[HSE06] 2H-AlN, Hf incorporated on the Al sublattice paired with Zr incorporated on the Al sublattice (Hf(Al)–Zr(Al)), charge -1, spin 1/2, about Cs symmetry, nucleus: Al with 4 N at 1.88 to 1.90 Å, 5.41 Å from the atom with the most spin, mean of 2 alike: quadrupole coupling eQVzz/h of ²⁷Al = 1.81 MHz, field-gradient asymmetry η = 0.27, net spin on the atom (in its Voronoi cell) = 0.002 electrons, net s spin on the atom (in its PAW sphere) = 0.001 electrons, net p spin on the atom (in its PAW sphere) = 0.001 electrons
[PBEsol on HSE06 geometries] α-Al2O3 (R-3c), Tc on Al's site, charge +1, spin 3/2, about C3 symmetry, nucleus: Al with 6 O at 1.82 to 2.05 Å, 2.72 Å from the atom with the most spin: quadrupole coupling eQVzz/h of ²⁷Al = 5.94 MHz, net spin on the atom (in its Voronoi cell) = 0.005 electrons